PBE run on HfMoN2 (space group #187) finished: bulk modulus B = 287 GPa
PET-OMAD-S (machine-learned potential) run on In3Ga2NSb4 (space group #160) finished: bulk modulus B = 49 GPa
r2SCAN run on Ba3PbHf2O9 (space group P4/mmm) finished: bulk modulus B = 155 GPa
MACE-MPA-0 (machine-learned potential) run on HfCo3Si4 (space group Pm) finished: bulk modulus B = 173 GPa
PBEsol run on BaSiO3 (space group Amm2) finished: bulk modulus B = 96 GPa
SevenNet-l3i5 (machine-learned potential) run on RhCoPd2 (space group #12) finished: bulk modulus B = 196 GPa
PBEsol+D3(BJ) run on Al4PAs3 (space group #38) finished: bulk modulus B = 80 GPa
PET-OMAD-S (machine-learned potential) run on HfZr2TiN4 (space group #74), Imma ordered phase, 62% dissimilar pairs finished: bulk modulus B = 242 GPa
PBEsol run on W3AlC2 (space group #194) finished: bulk modulus B = 254 GPa
PBE run on CdS (space group #186), cell parameters taken from CdSe finished: bulk modulus B = 27 GPa; vs experiment: unstrained CdS (P63mc): bulk modulus = 62 GPa
PET-OMat-S (machine-learned potential) run on K2MgZnH6 (space group #225) finished: bulk modulus B = 39 GPa
LDA run on LaYS3 (space group #156) finished: bulk modulus B = 73 GPa
r2SCAN run on Cd2HgTe3 (space group P3m1) finished: bulk modulus B = 40 GPa
PBE run on cubic perovskite YAlO3 finished: bulk modulus B = 201 GPa; vs experiment: YAlO3 (Pnma): bulk modulus = 200.4 GPa
MACE-MPA-0 (machine-learned potential) run on IrPt7Si8 (space group Pm) finished: bulk modulus B = 199 GPa
SevenNet-0+D3(BJ) (machine-learned potential) run on Ba3ZrSn2O9 (space group #164) finished: bulk modulus B = 148 GPa